orthorhombic InAuSr₄ [#62] | r²SCAN | Sr 4d partial density of states at the Fermi level per eV per Sr atom 0.56 | Au 5d partial density of states at the Fermi level per eV per Au atom 0.027 | In 5s partial density of states at the Fermi level per eV per In atom 0.035 | In 5p partial density of states at the Fermi level per eV per In atom 1.03